r2SCAN+D3(BJ)-ATM predicts that rhombohedral In2Ga3Al2P7 (space group R3m, No. 160) (remark: doubtful: it includes the strain energy of another functional's geometry) has an energy of formation of -0.51 eV/atom.
DFT (r2SCAN) predicts that the tetragonal TaFePt2(100) surface (space group I4/mmm, No. 139) (5.7 Å film) has a surface energy of 2.65 J/m2.
r2SCAN+rVV10 predicts that monoclinic AgRh3Ni3Pt2 (space group Cm, No. 8) (remark: doubtful: it includes the strain energy of another functional's geometry) has an energy of mixing from AgRh3Pt5 and AgRh3Ni5 in the Fmm2 structure of -30.11 meV/atom.
HSEsol+SOC predicts that the (100) surface of RuN2 (space group Pnnm) (8.1 Å film) has a calculated band gap of 0.00 eV.
DFT (r2SCAN) predicts that the tetragonal TaPd(110) surface (space group P4/nmm, No. 129) (9.3 Å film) has a work function of 4.56 eV.
OFR2 gives orthorhombic Ba3Sr5Mg (space group Imm2, No. 44) a density of states within about 0.4 eV of the Fermi level of 1.321 states/eV per atom.
r2SCAN+rVV10 predicts that a Co atom occupying a Cu lattice site in rhombohedral Sc4Rh2AuCu (space group R-3m, No. 166) (1 in 4) has a density of states within about 0.4 eV of the Fermi level of 0.572 states/eV per atom.
DFT-PBEsol predicts that the tetragonal sodium chromate(100) surface (space group I-42m, No. 121) (5.5 Å film) has an electron affinity of 3.31 eV.
HISS gives the orthorhombic MgRh2Si(001) surface (space group Cmcm, No. 63) (7.0 Å film) a density of states within about 0.2 eV of the Fermi level of 0.319 states/eV per atom.
vdW-DF3-opt2 gives neutral antisite Al on the Y sublattice in cubic Y3AlO (space group Pm-3m, No. 221) (40-atom cell) a density of states within about 0.4 eV of the Fermi level of 0.576 states/eV per atom.
r2SCAN+SOC predicts that SrAg2GeS4 (space group I222) (remark: doubtful: it includes the strain energy of another functional's geometry) has an energy of formation of -0.90 eV/atom.
DFT (r2SCAN) predicts that an Al atom occupying a Pt lattice site in tetragonal MgPtIn4 (space group I4/mcm, No. 140) (1 in 4) has a substitution energy of 2.14 eV.